Ba2OsH6 (Fm-3m) / vdW-DF2 / atomic volume: 15.5 Å3/atom
CrAlF6 (P-31c), neutral F vacancy, 48-atom supercell, referenced to the pure elements / HSE06 (remark: doubtful: it includes the strain energy of another functional's geometry) / E_f: 4.82 eV
MgCo2P2 (I4/mmm), Fe at the Co position, 1 out of 10 / PBEsol+DMFT / largest screened d-shell local moment in the paramagnetic phase: 0.224 μB / largest instantaneous d-shell magnetic moment: 1.642 μB
SiGeC2 (Cm) / GFN1-xTB (tight binding) (remark: doubtful: it includes the strain energy of another functional's geometry) / energy relative to the composition-weighted average of SiC and GeC in their P63mc forms: -87.99 meV/atom
Tl6SBr4 (P4/mnc), Cd at the Tl position (site 1 of 2), 1 out of 24 / PBEsol (remark: doubtful) / total spin moment per cell: 0.500 μB / largest local magnetic moment (spin contribution): 0.107 μB
BiGaSe3(010) surface (P21/m), film 7.8 angstroms in thickness / PET-OMAD-S (machine-learned potential) (remark: doubtful: the cells may differ in a second way, such as a distortion that only some of them made, so their differences needn't come from the stated change) / surface formation energy: 0.27 J/m2
Hf2SiGeO8 (I-4m2) / HSE06 / computed band gap E_g: 6.98 eV
SrCaAg(110) surface (C2/m), film 12.1 angstroms in thickness / HSE06 / average DOS within approximately ±0.2 eV of the Fermi level: 0.653 states/eV per atom
MgTi3C (Pm-3m), Pb at the Mg position, 1 out of 7 / PBEsol / average DOS within approximately ±0.4 eV of the Fermi level: 0.628 states/eV per atom
Ba6IrPt (R-3) / HSE06 (remark: doubtful: it includes the strain energy of another functional's geometry) / E_f: -0.37 eV atom⁻¹
LaRhAsF(101) surface (P4/nmm), film 10.9 angstroms in thickness / HISS / computed band gap E_g: 0.00 eV
NaSnGaF6 (P312), neutral F vacancy, supercell of 27 atoms / r2SCAN / total spin moment per cell: 1 μB / largest local magnetic moment (spin contribution): 0.173 μB
full-Heusler MnRu2Sb / PBEsol+DMFT / largest screened d-shell local moment in the paramagnetic phase: 3.668 μB / largest instantaneous d-shell magnetic moment: 3.807 μB
LiCu2Si (Fm-3m), (110) surface, 4.0 Å film / HSE06 / computed band gap E_g: 0.00 eV
YAsO (Imm2) / PBEsol / atomic volume: 17.9 Å3/atom
1T-SnSe2 (P-3m1), Ir substituting for Sn, 1 in 9 / r2SCAN-L (remark: doubtful: it includes the strain energy of another functional's geometry) / ΔE_sub: 0.20 eV
HfNi2Si2 (I4/mmm) / TM / average DOS within approximately ±0.4 eV of the Fermi level: 0.563 states/eV per atom
MgZnTe2 (Pnma) / r2SCAN / atomic volume: 36.2 Å3/atom
Ba2CuPoO6 (Fm-3m) / BLYP / average DOS within approximately ±0.4 eV of the Fermi level: 0.324 states/eV per atom
BaCuO2 (P4/mmm) / r2SCAN / a: 3.967 Å / unit-cell parameter c: 3.831 Å; vs observed: BaCuO2 (infinite-layer, P4/mmm): c = 4.08 Å (film, epitaxial on SrTiO3)
Ni2SnSb (P-6m2), neutral Ni vacancy, 32-atom supercell, referenced to the pure elements / mBEEF (remark: doubtful: it includes the strain energy of another functional's geometry) / E_f: 1.15 eV
Ni2Cu3Al3 (P-62m) / r2SCAN+SOC / average DOS within approximately ±0.4 eV of the Fermi level: 0.292 states/eV per atom
Cu2HgGeSe3Te (Cm), Si substituting for Ge, 1 in 4 / r2SCAN / average DOS within approximately ±0.4 eV of the Fermi level: 0.129 states/eV per atom
MgPbSSe (P-6m2), (11-20) surface, 4.0 Å film / SCAN / computed band gap E_g: 2.30 eV
fluorite-type PtSn2 / r2SCAN-L / average DOS within approximately ±0.2 eV of the Fermi level: 0.342 states/eV per atom / mean Fermi speed: 8.925 10⁵ m/s
La2Mn2CGe2(010) surface (C2/m), film 4.1 angstroms in thickness / HSE06 (remark: doubtful: it includes the strain energy of another functional's geometry) / surface formation energy: 0.69 J/m2
FeIr2Rh (Pmm2) / optB88-vdW (remark: not the ground state) / net magnetization: 0.60 Bohr magnetons per atom
ZnAl2SnO6 (R3), neutral Al vacancy (site 1 of 2), supercell of 40 atoms / r2SCAN+D3(BJ)-ATM / total spin moment per cell: 3 μB / largest local magnetic moment (spin contribution): 0.463 μB
FrLi2As(010) surface (Pmmn), film 17.6 angstroms in thickness / PBEsol / surface formation energy: 0.35 J/m2
C4N2H12Cl (P21/c) / r2SCAN / E_f: -0.30 eV atom⁻¹
AlGa7Ge4O20 (P2) / HSE06 (remark: doubtful: it includes the strain energy of another functional's geometry) / energy relative to the composition-weighted average of Ga2GeO5 and Al2GeO5 in their Pnnm forms: 1.867 meV/atom
Zr4NbC4(001) surface (I4/m), film 7.0 angstroms in thickness / r2SCAN+SOC / vacuum work function: 3.60 eV